Relaxed structures from a DFT study of interstitial H near the interface of Si3N4 on the polar faces of Al0.25Ga0.75N

They can include metastable forms and reference structures, such as a clean host or a free molecule. Learned potentials proposed many of the starting structures, and made any amorphous part.

A periodic cell (Al20Ga55H22N146Si50, charge -1), relaxed in r2SCAN:
293
Lattice="11.4786 0 0 -0.4415 11.4701 0 -0.3003 -0.2072 23.7841" pbc="T T T"
H 7.419 10.373 0.07
N 0.026 6.633 0.547
N 9.164 4.403 0.689
N 6.943 2.002 0.843
N 3.793 2.722 0.826
N 0.735 3.504 0.841
N 6.067 5.031 0.778
N 4.279 11.089 0.78
N 8.281 7.377 0.933
N 5.213 8.05 0.925
N 2.085 8.919 0.873
N 10.509 9.713 0.911
N 1.589 0.446 1.03
N 3.076 5.812 0.966
N 10.064 1.239 1.097
N 7.454 10.429 1.077
Ga 10.119 7.872 1.349
Ga 6.521 0.289 1.448
Ga 8.702 2.469 1.362
Ga 5.645 3.195 1.425
Ga 10.933 4.851 1.408
Ga 7.828 5.568 1.448
Ga 1.765 7.059 1.389
Ga 3.323 0.906 1.456
Al 0.315 1.679 1.482
Ga 2.54 4.097 1.461
Al 4.741 6.274 1.46
Ga 3.872 9.346 1.507
Al 0.793 10.213 1.463
Al 9.209 11.005 1.524
Ga 6.961 8.642 1.557
N 10.944 4.841 3.33
N 10.087 7.834 3.317
N 6.507 0.207 3.409
N 3.481 0.961 3.408
N 0.374 1.775 3.399
N 8.713 2.558 3.394
N 5.62 3.334 3.386
N 2.555 4.067 3.417
N 7.803 5.56 3.379
N 4.803 6.334 3.385
N 1.717 7.117 3.392
N 3.875 9.326 3.437
N 0.837 10.078 3.375
N 9.188 10.884 3.412
N 6.918 8.61 3.472
Ga 10.064 1.257 3.937
Al 3.025 5.833 3.931
Ga 1.675 0.451 3.96
Ga 6.952 2.024 3.982
Ga 3.872 2.763 4.008
Ga 0.794 3.534 4.013
Ga 9.175 4.307 3.997
Al 6.069 5.064 3.986
Ga -0.052 6.602 4.003
Ga 8.311 7.349 3.987
Al 5.194 8.081 4.025
Al 2.118 8.86 4.016
Ga 10.534 9.629 3.996
Ga 7.414 10.423 4.033
Ga 4.327 11.15 4.053
N 1.688 0.457 5.937
N 10.082 1.235 5.929
N 9.243 4.321 5.949
N 6.095 5.049 5.876
N 2.988 5.846 5.864
N 8.323 7.367 5.931
N 5.177 8.131 5.91
N 2.156 8.851 5.921
N 10.535 9.643 5.942
N 6.956 1.958 5.955
N 3.876 2.756 5.955
N 0.766 3.559 5.967
N -0.041 6.56 5.962
N 7.393 10.454 5.98
N 4.352 11.131 6.011
Ga 8.747 2.504 6.52
Ga 2.558 4.058 6.546
Ga 7.859 5.567 6.516
Ga 4.761 6.323 6.527
Al 1.711 7.096 6.502
Ga 6.962 8.641 6.527
Al 3.883 9.368 6.539
Al 6.525 0.215 6.565
Ga 3.442 0.967 6.586
Ga 0.369 1.74 6.568
Ga 5.649 3.267 6.554
Al 10.973 4.811 6.552
Ga 10.102 7.868 6.556
Ga 0.828 10.145 6.579
Ga 9.2 10.924 6.552
N 10.989 4.795 8.447
N 1.723 7.095 8.393
N 3.92 9.33 8.429
N 6.525 0.216 8.466
N 8.75 2.507 8.473
N 5.622 3.291 8.513
N 2.609 4.01 8.507
N 7.818 5.56 8.452
N 4.823 6.319 8.489
N 10.102 7.907 8.498
N 6.941 8.622 8.47
N 9.208 10.915 8.513
N 3.42 1.005 8.552
N 0.416 1.703 8.551
N 0.848 10.192 8.553
Ga 9.193 4.316 9.034
Ga -0.039 6.605 9.041
Ga 8.311 7.36 9.031
Al 5.22 8.092 9.04
Ga 10.083 1.239 9.112
Ga 6.974 2.002 9.097
Al 3.895 2.759 9.119
Ga 0.839 3.517 9.144
Al 6.102 5.037 9.062
Ga 3.019 5.817 9.099
Ga 2.155 8.854 9.121
Ga 7.425 10.409 9.09
Ga 4.301 11.135 9.083
Al 1.716 0.458 9.185
Ga 10.556 9.694 9.197
N 8.35 7.383 10.938
N 5.218 8.091 10.925
N 3.905 2.766 11.017
N 9.196 4.321 10.956
N 6.133 5.004 10.953
N 2.972 5.844 11.045
N -0.01 6.644 10.962
N 4.262 11.049 11.023
N 1.692 0.458 11.115
N 10.07 1.299 11.059
N 7.039 1.982 11.068
N 0.823 3.498 11.147
N 2.19 8.799 11.083
N 7.435 10.412 11.05
N 10.565 9.757 11.219
Ga 10.97 4.868 11.528
Ga 6.47 0.167 11.589
Al 8.785 2.585 11.567
Ga 5.675 3.232 11.632
Ga 7.864 5.623 11.591
Ga 4.79 6.279 11.556
Ga 10.106 7.903 11.607
Ga 6.991 8.601 11.567
Al 3.934 9.267 11.616
Ga 3.482 0.971 11.726
Al 0.351 1.711 11.659
Al 1.678 7.069 11.679
Ga 2.611 4.062 11.787
Ga 9.135 11.027 11.754
Ga 0.956 10.112 11.86
H 0.212 1.529 13.237
H 3.759 1.139 13.301
N 6.109 0.006 13.42
N 8.932 2.957 13.368
N 5.034 6.12 13.447
N 10.802 5.199 13.455
N 8.086 5.776 13.508
N 10.011 7.815 13.499
N 7.003 8.293 13.454
N 1.413 7.139 13.552
N 4.087 8.685 13.557
N 5.601 3.149 13.721
N 2.98 4.293 13.653
N 9.033 -0.005 13.783
N 1.642 9.816 13.776
H 6.577 3.397 13.925
H -0.002 4.536 13.867
Si 9.155 4.566 13.934
Si 8.414 7.42 14.009
Si 5.516 7.624 14.043
H 4.278 9.622 13.952
Si -0.197 6.838 14.116
Si 4.586 4.667 14.2
H 0.487 2.678 14.269
Si 2.416 8.325 14.309
H 9.346 10.973 14.321
Si 5.627 1.348 14.438
Si 8.854 1.722 14.531
Si 6.975 11.182 14.478
N 0.594 3.396 14.998
N 7.285 1.387 15.132
Si 2.211 3.916 15.119
Si 0.966 10.599 15.055
N 1.592 0.805 15.297
N 10.731 10.636 15.417
N 9.217 4.307 15.602
N 10.141 1.839 15.684
N 3.417 2.76 15.694
N 8.483 7.859 15.714
N 4.687 0.477 15.761
N 5.71 7.663 15.753
N 6.612 10.184 15.787
N 4.752 4.863 15.924
N -0.359 6.79 15.864
Si -0.049 0.805 16.004
Si 10.647 3.455 16.008
N 2.832 8.037 16.002
Si 3.06 1.196 16.11
H 9.07 5.107 16.203
N 1.988 5.262 16.253
Si 7.055 8.595 16.296
Si 9.829 7.583 16.741
Si 4.396 7.943 16.75
N 1.314 10.027 16.704
Si 4.599 3.37 16.814
Si 5.289 10.878 16.776
H 6.474 2.069 16.914
Si 3.49 5.415 17.043
Si 0.53 5.758 17.002
Si -0.349 10.201 17.058
N -0.378 4.229 17.44
Si 2.523 9.171 17.439
N 4.255 9.591 17.37
N 5.753 2.394 17.563
N -0.113 0.333 17.703
N 2.607 1.382 17.745
H 6.829 6.065 17.692
N 10.334 8.93 17.747
N 9.417 6.442 17.941
N 6.85 0.136 18.022
N 3.571 4.029 18.036
N 4.091 6.718 17.954
N 7.088 8.777 18.005
H 2.063 0.645 18.167
H 8.703 2.22 18.216
N 0.624 6.751 18.441
N 9.579 2.238 18.73
Si 7.942 6.016 18.653
Si 7.382 10.379 18.72
Si 2.752 2.756 18.753
Si 10.052 3.909 18.851
Si 10.354 0.748 19.032
Si 5.914 1.306 19.012
N 8.366 4.458 19.206
Si 10.586 6.515 19.231
N 2.12 8.86 19.176
N 9.006 10.71 19.241
Si 10.13 9.328 19.452
Si 6.525 8.146 19.578
Si 4.298 6.295 19.683
N 5.016 -0.074 19.813
N 1.417 3.096 19.78
Si 1.619 7.282 19.794
N 3.918 2.268 19.9
N 10.946 4.961 19.91
N 5.443 4.913 20.027
N 2.589 5.888 20.135
N 7.518 6.88 20.104
N 4.918 7.943 20.129
N 6.444 2.487 20.241
N 9.916 7.801 20.151
N 6.684 9.769 20.176
N 2.184 0.338 20.307
Si 7.128 4.065 20.305
N -0.018 9.933 20.415
Si 1.732 10.085 20.413
Si 1.154 4.672 20.47
Si 3.809 0.731 20.641
N 11.027 1.087 20.596
Si 4.925 3.371 20.615
Si 4.808 9.751 20.665
Si 1.163 1.644 20.776
H -0.362 10.804 20.833
Si 8.721 7.382 21.326
N 0.703 7.362 21.41
H 0.151 8.219 21.378
N 3.15 9.894 21.521
Si 7.291 10.106 21.784
N 8.455 0.275 21.954
N 7.343 4.325 22.047
H 7.67 0.918 22.094
Si 9.988 1.169 22.059
N 0.766 4.801 22.184
N 9.555 6.005 22.201
N 8.227 8.749 22.185
N 4.077 0.951 22.32
N 1.649 2.268 22.333
N 4.487 3.646 22.256
N 5.55 10.169 22.264
N 10.112 2.955 22.379
H 5.459 6.134 22.4
Si -0.163 6.222 22.512
Si 8.957 4.355 22.703
Si 5.752 4.745 22.809
Si 4.059 10.839 22.817
H 10.937 0.425 22.89
Si 3.395 2.406 22.889
Si 0.354 3.298 22.896
H 1.847 8.703 23.634
H 7.931 7.329 23.705
H 4.947 7.903 23.688
H 10.119 9.552 23.674

A periodic cell (Al20Ga55H22N146Si50, charge -1), relaxed in r2SCAN:
293
Lattice="11.4786 0 0 -0.4415 11.4701 0 -0.3003 -0.2072 23.7841" pbc="T T T"
H 7.408 10.35 0.053
N 0.059 6.634 0.546
N 9.176 4.463 0.701
N 7.018 2.018 0.836
N 0.718 3.515 0.822
N 6.123 5.087 0.794
N 4.345 11.096 0.806
N 10.147 1.239 0.918
N 3.936 2.749 0.918
N 3.117 5.819 0.943
N 8.324 7.418 0.934
N 5.254 8.067 0.939
N 2.138 8.921 0.869
N 10.576 9.726 0.885
N 1.689 0.449 1.057
N 7.501 10.446 1.053
Ga 8.792 2.483 1.312
Ga 10.165 7.894 1.34
Al 0.384 1.673 1.408
Ga 2.563 4.099 1.407
Ga 10.957 4.881 1.421
Ga 1.805 7.062 1.376
Ga 6.579 0.308 1.453
Ga 3.412 0.924 1.476
Ga 5.767 3.244 1.474
Ga 7.866 5.62 1.482
Al 4.774 6.291 1.469
Ga 3.915 9.356 1.52
Al 0.858 10.22 1.458
Al 9.268 11.024 1.456
Ga 7 8.667 1.565
N 10.976 4.854 3.336
N 10.123 7.85 3.309
N 6.551 0.22 3.408
N 3.53 0.972 3.426
N 0.402 1.774 3.354
N 8.777 2.554 3.355
N 5.689 3.352 3.417
N 2.585 4.071 3.385
N 7.84 5.578 3.403
N 4.833 6.343 3.391
N 1.751 7.122 3.381
N 3.911 9.335 3.446
N 0.876 10.081 3.368
N 9.231 10.911 3.361
N 6.955 8.625 3.476
Ga 1.713 0.461 3.932
Ga 10.114 1.263 3.942
Al 3.051 5.832 3.921
Ga 7.014 2.03 3.982
Ga 3.915 2.78 3.993
Ga 0.827 3.531 3.987
Ga 9.212 4.307 3.99
Al 6.106 5.084 4.004
Ga -0.018 6.615 4
Ga 8.351 7.367 3.994
Al 5.227 8.089 4.029
Al 2.152 8.863 4.014
Ga 10.568 9.648 3.976
Ga 7.463 10.439 4.02
Ga 4.37 11.158 4.058
N 1.714 0.461 5.92
N 10.111 1.235 5.924
N 3.905 2.763 5.945
N 0.791 3.557 5.948
N 9.266 4.318 5.942
N 6.12 5.057 5.887
N 3.01 5.846 5.856
N 8.351 7.372 5.934
N 5.203 8.133 5.91
N 2.181 8.851 5.918
N 10.558 9.649 5.926
N 6.991 1.961 5.951
N -0.017 6.564 5.957
N 7.426 10.458 5.969
N 4.382 11.132 6.012
Ga 8.776 2.504 6.523
Ga 5.676 3.268 6.546
Ga 2.581 4.057 6.536
Al 10.998 4.809 6.538
Ga 7.887 5.571 6.514
Ga 4.78 6.326 6.527
Al 1.734 7.095 6.497
Ga 6.987 8.646 6.523
Al 3.906 9.369 6.535
Al 6.554 0.216 6.56
Ga 3.467 0.972 6.572
Ga 0.399 1.741 6.56
Ga 10.129 7.875 6.551
Ga 0.851 10.15 6.565
Ga 9.226 10.924 6.551
N 11.005 4.789 8.434
N 7.833 5.556 8.449
N 1.736 7.089 8.387
N 3.934 9.325 8.424
N 6.541 0.21 8.459
N 3.434 1.002 8.54
N 0.431 1.698 8.543
N 8.764 2.501 8.471
N 5.636 3.285 8.506
N 2.623 4.004 8.499
N 4.834 6.313 8.488
N 10.117 7.905 8.493
N 6.953 8.619 8.466
N 0.861 10.189 8.542
N 9.222 10.909 8.509
Ga 9.208 4.312 9.024
Ga -0.027 6.599 9.033
Ga 8.324 7.357 9.025
Al 5.23 8.086 9.037
Ga 10.098 1.232 9.107
Ga 6.984 1.995 9.093
Al 3.908 2.754 9.112
Ga 0.853 3.512 9.136
Al 6.115 5.03 9.055
Ga 3.03 5.81 9.095
Ga 2.166 8.849 9.111
Ga 7.436 10.403 9.087
Ga 4.314 11.13 9.073
Al 1.731 0.453 9.175
Ga 10.57 9.69 9.193
N 9.199 4.31 10.944
N 6.136 4.991 10.947
N 8.35 7.374 10.933
N 5.217 8.075 10.921
N 3.909 2.756 11.012
N 2.973 5.83 11.042
N -0.012 6.632 10.954
N 7.432 10.399 11.045
N 4.261 11.036 11.014
N 1.699 0.448 11.107
N 10.072 1.287 11.053
N 7.035 1.966 11.063
N 0.826 3.486 11.138
N 2.19 8.785 11.07
N 10.568 9.746 11.214
Al 8.781 2.573 11.549
Ga 10.97 4.854 11.518
Ga 6.467 0.152 11.589
Al 0.353 1.698 11.648
Ga 5.677 3.222 11.636
Ga 7.867 5.611 11.58
Ga 4.791 6.26 11.555
Ga 10.105 7.893 11.602
Ga 6.987 8.588 11.564
Al 3.932 9.252 11.61
Ga 3.488 0.961 11.716
Al 1.676 7.056 11.669
Ga 9.131 11.014 11.746
Ga 2.611 4.048 11.785
Ga 0.96 10.1 11.847
H 0.214 1.51 13.223
H 3.776 1.139 13.298
N 8.893 2.942 13.347
N 6.076 -0.027 13.418
N 10.785 5.176 13.443
N 5.021 6.086 13.449
N 6.982 8.27 13.45
N 8.071 5.758 13.497
N 1.396 7.121 13.54
N 9.994 7.795 13.493
N 4.076 8.652 13.548
N 5.58 3.129 13.728
N 2.966 4.264 13.655
N 8.992 -0.029 13.764
N 1.663 9.798 13.753
H 6.554 3.368 13.944
H -0.02 4.514 13.859
Si 9.135 4.543 13.921
H 4.267 9.589 13.944
Si 8.395 7.4 14
Si 5.496 7.594 14.037
Si -0.213 6.813 14.101
H 0.473 2.663 14.239
Si 4.566 4.641 14.214
Si 2.407 8.297 14.3
H 9.314 10.952 14.292
Si 5.58 1.319 14.43
Si 8.811 1.7 14.501
Si 6.94 11.156 14.479
N 0.574 3.372 14.979
Si 0.977 10.574 15.027
N 7.25 1.363 15.123
Si 2.188 3.892 15.116
N 1.581 0.781 15.281
N 10.732 10.589 15.333
N 10.123 1.809 15.612
N 9.197 4.275 15.588
N 3.376 2.733 15.71
N 5.67 7.632 15.746
N 8.449 7.832 15.706
N 4.643 0.452 15.763
N -0.383 6.753 15.844
N 6.576 10.158 15.792
Si -0.078 0.765 15.916
N 4.71 4.833 15.949
Si 10.626 3.416 15.985
N 2.801 8.012 15.996
Si 3.021 1.172 16.136
H 9.054 5.074 16.192
N 1.962 5.241 16.236
Si 7.013 8.559 16.288
Si 9.806 7.547 16.714
N 1.292 10.01 16.69
Si 4.54 3.344 16.839
Si 4.36 7.915 16.75
Si 5.237 10.855 16.774
H 6.407 2.043 16.929
Si 0.508 5.726 16.985
Si -0.383 10.167 16.987
Si 3.443 5.385 17.064
N 11.089 4.189 17.419
Si 2.486 9.145 17.443
N 4.212 9.564 17.373
N -0.187 0.298 17.603
N 5.695 2.374 17.583
H 6.807 6.054 17.681
N 10.323 8.895 17.695
N 2.557 1.35 17.784
N 9.402 6.41 17.915
N 6.768 0.114 18.022
H 8.556 2.29 18.041
N 4.039 6.698 17.965
N 7.001 8.728 17.995
N 3.487 3.99 18.059
H 1.994 0.61 18.175
N 0.609 6.715 18.427
N 9.447 2.229 18.522
Si 7.921 6.019 18.639
Si 7.293 10.334 18.676
Si 10.166 0.702 18.82
Si 2.718 2.705 18.828
Si 9.997 3.874 18.795
Si 5.856 1.304 19.042
N 8.919 10.639 19.112
N 8.348 4.466 19.198
Si 10.571 6.466 19.209
N 2.085 8.834 19.194
Si 10.098 9.297 19.388
Si 6.483 8.125 19.59
Si 4.265 6.278 19.694
Si 1.594 7.239 19.791
N 4.96 -0.071 19.852
N 3.934 2.256 19.937
N 10.924 4.899 19.878
N 1.424 2.994 19.957
N 5.419 4.921 20
N 7.511 6.885 20.094
N 9.916 7.772 20.108
N 6.457 2.506 20.238
N 2.555 5.84 20.151
N 4.882 7.93 20.151
N 6.652 9.763 20.171
N 10.802 1.025 20.344
Si 7.12 4.092 20.302
N 2.116 0.329 20.403
N -0.063 9.912 20.376
Si 1.699 10.065 20.441
Si 1.107 4.605 20.504
Si 4.952 3.378 20.621
Si 3.753 0.734 20.712
Si 4.8 9.762 20.683
Si 0.901 1.502 20.765
H -0.457 10.749 20.804
Si 8.731 7.394 21.303
N 0.69 7.304 21.407
H 0.101 8.138 21.369
N 3.149 9.911 21.554
Si 7.336 10.132 21.754
Si 10.039 1.373 21.891
N 8.603 0.273 22.003
N 7.312 4.472 22.021
N 8.251 8.765 22.15
N 0.7 4.681 22.198
N 9.558 6.056 22.209
N 9.834 3.09 22.309
N 4.682 3.679 22.285
N 5.586 10.192 22.27
N 4.104 0.963 22.376
N 0.351 1.634 22.386
H 5.403 6.232 22.438
H 2.358 2.804 22.483
Si -0.159 6.174 22.523
H 7.926 0.818 22.552
Si 8.871 4.466 22.707
Si 5.801 4.861 22.822
Si 4.1 10.848 22.846
Si 0.056 3.224 22.899
Si 3.69 2.492 22.992
H 1.91 8.714 23.631
H 10.197 9.55 23.646
H 7.968 7.359 23.705
H 4.984 7.916 23.702

A periodic cell (Al20Ga55H22N146Si50, charge -1), relaxed in r2SCAN:
293
Lattice="11.4786 0 0 -0.4415 11.4701 0 -0.3003 -0.2072 23.7841" pbc="T T T"
H 7.238 10.368 0.02
N 10.213 1.224 0.484
N 0.048 6.649 0.531
N 9.183 4.427 0.679
N 7.008 1.999 0.797
N 3.848 2.737 0.841
N 0.759 3.545 0.845
N 6.098 5.045 0.761
N 2.142 8.919 0.838
N 10.578 9.703 0.815
N 4.345 11.097 0.792
N 3.11 5.822 0.949
N 8.314 7.39 0.908
N 5.256 8.058 0.902
N 1.655 0.445 0.984
N 7.486 10.443 1.001
Ga 8.763 2.513 1.234
Ga 10.15 7.879 1.314
Al 9.263 10.99 1.299
Ga 6.558 0.297 1.435
Ga 3.389 0.909 1.428
Al 0.416 1.702 1.357
Ga 5.701 3.208 1.39
Ga 10.959 4.894 1.392
Ga 7.843 5.59 1.433
Al 4.775 6.286 1.439
Ga 1.799 7.071 1.355
Al 0.855 10.208 1.399
Ga 2.588 4.111 1.451
Ga 7 8.655 1.525
Ga 3.916 9.351 1.483
N 9.237 10.952 3.226
N 0.362 1.774 3.276
N 8.799 2.531 3.253
N 10.97 4.863 3.308
N 10.109 7.858 3.281
N 0.868 10.088 3.319
N 6.54 0.221 3.382
N 3.506 0.969 3.383
N 5.67 3.337 3.355
N 2.583 4.07 3.402
N 7.831 5.562 3.36
N 4.832 6.344 3.365
N 1.741 7.127 3.362
N 6.955 8.628 3.44
N 3.905 9.333 3.415
Ga 1.694 0.459 3.898
Ga 10.104 1.255 3.936
Ga 7.006 2.031 3.925
Ga 9.208 4.301 3.942
Al 3.047 5.844 3.91
Ga 10.555 9.663 3.918
Ga 3.91 2.767 3.98
Ga 0.81 3.535 3.96
Al 6.094 5.071 3.965
Ga -0.027 6.626 3.98
Ga 8.339 7.357 3.964
Al 5.224 8.092 4.003
Al 2.144 8.869 3.985
Ga 7.467 10.446 3.961
Ga 4.353 11.155 4.028
N 3.001 5.854 5.841
N 1.697 0.469 5.882
N 10.099 1.235 5.892
N 6.99 1.968 5.9
N 3.898 2.76 5.926
N 0.777 3.554 5.917
N 9.255 4.31 5.896
N 6.108 5.053 5.852
N -0.028 6.568 5.935
N 8.338 7.37 5.904
N 5.195 8.139 5.885
N 2.167 8.861 5.89
N 10.539 9.66 5.874
N 7.426 10.463 5.917
N 4.372 11.137 5.983
Al 6.55 0.221 6.524
Ga 0.389 1.745 6.549
Ga 8.764 2.507 6.506
Ga 5.671 3.268 6.527
Ga 2.572 4.061 6.516
Al 10.985 4.811 6.515
Ga 7.875 5.567 6.488
Ga 4.775 6.329 6.509
Al 1.723 7.105 6.484
Ga 10.116 7.883 6.524
Ga 6.979 8.652 6.497
Al 3.895 9.374 6.516
Ga 0.834 10.155 6.54
Ga 9.214 10.923 6.537
Ga 3.454 0.972 6.555
N 6.535 0.218 8.429
N 8.755 2.504 8.448
N 10.991 4.795 8.41
N 7.823 5.557 8.424
N 1.724 7.101 8.375
N 6.941 8.629 8.441
N 3.918 9.332 8.406
N 3.419 1.005 8.52
N 0.416 1.703 8.522
N 5.628 3.287 8.485
N 2.61 4.011 8.478
N 4.824 6.319 8.469
N 10.104 7.915 8.467
N 0.844 10.195 8.515
N 9.21 10.916 8.489
Ga 9.197 4.314 9.018
Al 6.102 5.035 9.044
Ga -0.041 6.606 9.021
Ga 8.311 7.363 9.007
Al 5.216 8.093 9.024
Ga 10.086 1.237 9.105
Ga 6.976 2.001 9.086
Al 3.896 2.76 9.099
Ga 0.84 3.519 9.127
Ga 3.018 5.818 9.087
Ga 2.15 8.862 9.111
Ga 7.425 10.411 9.081
Ga 4.306 11.136 9.061
Al 1.715 0.455 9.166
Ga 10.558 9.696 9.19
N 9.188 4.309 10.938
N 6.119 4.999 10.935
N -0.025 6.641 10.942
N 8.333 7.379 10.914
N 5.197 8.086 10.909
N 10.061 1.291 11.047
N 3.896 2.764 10.997
N 2.956 5.84 11.033
N 7.422 10.409 11.041
N 4.255 11.047 11
N 1.678 0.449 11.088
N 7.03 1.979 11.055
N 0.812 3.492 11.124
N 2.17 8.806 11.077
N 10.552 9.753 11.208
Ga 10.959 4.863 11.518
Ga 6.456 0.166 11.589
Al 0.345 1.703 11.649
Al 8.777 2.576 11.567
Ga 5.661 3.227 11.632
Ga 7.853 5.615 11.57
Ga 4.775 6.27 11.556
Ga 10.088 7.898 11.598
Ga 6.969 8.592 11.557
Al 3.917 9.265 11.611
Ga 3.466 0.966 11.709
Al 1.661 7.071 11.676
Ga 2.597 4.055 11.785
Ga 9.121 11.022 11.761
Ga 0.937 10.114 11.884
H 0.222 1.504 13.224
H 3.688 1.116 13.282
N 6.082 0.008 13.417
N 8.923 2.938 13.369
N 10.778 5.189 13.438
N 4.993 6.103 13.45
N 6.954 8.268 13.436
N 8.056 5.753 13.48
N 1.377 7.146 13.541
N 9.968 7.803 13.485
N 4.038 8.685 13.553
N 5.564 3.138 13.725
N 2.942 4.268 13.656
N 9.012 -0.018 13.795
N 1.566 9.821 13.824
H 6.537 3.389 13.941
H -0.032 4.525 13.865
Si 9.133 4.555 13.924
Si 8.366 7.398 13.992
Si 5.463 7.614 14.045
H 4.238 9.616 13.956
Si -0.231 6.83 14.104
Si 4.541 4.653 14.216
H 0.438 2.649 14.287
Si 2.363 8.332 14.335
H 9.316 10.964 14.351
Si 5.6 1.339 14.455
Si 6.944 11.174 14.484
Si 8.83 1.715 14.551
N 0.541 3.39 14.992
N 7.255 1.378 15.137
Si 2.163 3.893 15.124
Si 0.901 10.589 15.132
N 1.529 0.796 15.371
N 10.676 10.642 15.517
N 9.188 4.31 15.591
N 10.091 1.834 15.731
N 3.354 2.734 15.714
N 8.418 7.817 15.692
N 4.647 0.464 15.764
N -0.404 6.77 15.845
N 5.647 7.657 15.753
N 6.564 10.165 15.779
N 4.693 4.834 15.945
Si 10.605 3.45 16.02
N 2.774 8.04 16.017
Si -0.11 0.802 16.113
Si 3.012 1.172 16.154
H 9.023 5.099 16.202
N 1.942 5.246 16.244
Si 7.005 8.573 16.291
Si 9.773 7.562 16.709
Si 4.526 3.345 16.843
Si 4.325 7.937 16.75
N 1.273 10.01 16.788
Si 5.242 10.86 16.78
H 6.43 2.084 16.93
Si 0.49 5.749 16.995
Si 3.429 5.391 17.065
Si -0.381 10.206 17.163
N 4.218 9.578 17.4
N 11.067 4.2 17.458
N 5.697 2.384 17.577
Si 2.479 9.175 17.569
H 6.807 6.031 17.692
N 10.219 8.911 17.699
N -0.168 0.343 17.815
N 2.603 1.333 17.805
N 9.393 6.417 17.919
N 6.818 0.128 18.004
N 4.04 6.701 17.957
N 7.058 8.762 17.999
N 3.482 3.994 18.062
H 2.111 0.571 18.251
N 0.604 6.758 18.416
H 8.719 2.133 18.616
Si 7.93 5.981 18.643
Si 7.331 10.371 18.709
Si 2.681 2.711 18.818
Si 10.068 3.874 18.908
Si 5.897 1.292 19.01
N 9.661 2.198 18.993
N 8.359 4.422 19.199
Si 10.571 6.511 19.202
Si 10.382 0.659 19.265
N 2.118 8.841 19.297
N 8.921 10.691 19.293
Si 10.024 9.287 19.381
Si 6.499 8.115 19.57
Si 4.269 6.289 19.684
N 5.019 -0.042 19.815
N 1.308 3.02 19.843
Si 1.6 7.275 19.791
N 10.939 4.979 19.919
N 3.825 2.266 19.993
N 5.418 4.9 20.022
N 2.552 5.857 20.132
N 7.502 6.852 20.095
N 9.886 7.776 20.127
N 4.907 7.915 20.139
N -0.113 9.999 20.082
N 6.41 2.485 20.23
N 6.657 9.745 20.173
Si 7.106 4.055 20.293
N 2.143 0.302 20.432
Si 1.134 4.654 20.465
Si 4.894 3.358 20.613
Si 3.778 0.676 20.689
Si 4.843 9.777 20.676
Si 1.598 10.035 20.722
H -0.518 10.631 20.779
Si 1.141 1.579 20.937
N 10.991 0.949 21.012
Si 8.709 7.376 21.3
H 0.092 8.204 21.313
N 0.661 7.362 21.379
N 3.299 9.955 21.53
Si 7.321 10.104 21.764
N 8.412 0.295 22.008
N 7.353 4.331 22.036
H 1.026 9.822 22.105
N 0.781 4.844 22.183
N 9.551 6.036 22.208
N 8.254 8.749 22.168
H 7.596 0.82 22.339
N 4.511 3.666 22.269
N 5.641 10.193 22.299
N 4.117 0.966 22.361
Si 9.836 1.274 22.357
N 1.678 2.31 22.419
N 10.12 3.056 22.388
H 5.482 6.161 22.392
Si -0.165 6.249 22.486
Si 8.964 4.416 22.682
Si 5.769 4.767 22.785
Si 4.14 10.854 22.819
Si 3.437 2.423 22.9
Si 0.383 3.367 22.9
H 1.888 8.734 23.597
H 10.246 9.477 23.574
H 7.961 7.345 23.679
H 4.982 7.911 23.664
